DFT results

Mo₃ReS₈ (space group Imm2, No. 44), uniaxial [100] strain of +1.5%; PBE+D3(BJ); maximum first-shell bond length around molybdenum 2.430 Å; average transverse strain -0.344 %
WMoO₆ (space group Cmm2, No. 35), 9 GPa; DFT (PBE); maximum first-shell bond length around molybdenum 1.788 Å; change in cell volume -5.629 %
WMoN2 (space group Imm2), +1.6% biaxial strain in the (010) plane; DFT (r2SCAN); maximum first-shell bond length around molybdenum 2.235 Å; lattice strain Δd/d_0 of the (010) planes -0.978 %
MoGeSi (space group Cmcm, No. 63), -2% (010) biaxial strain; DFT (PBE); maximum first-shell bond length around molybdenum 2.782 Å; lattice strain Δd/d_0 of the (010) planes 0.963 %
WMo (space group Cmme, No. 67), +3% (100) biaxial strain; DFT (r2SCAN); maximum first-shell bond length around molybdenum 2.779 Å; lattice strain Δd/d_0 of the (100) planes -1.971 %